{"compound": "trigonal LuInGa2O6", "space_group": "P-3m1", "method": "HSE06", "computed band gap [eV]": 3.60}
{"compound": "BaSrBiF", "space_group": "P21/c", "system": "no spin", "method": "r2SCAN", "computed band gap [eV]": 1.10}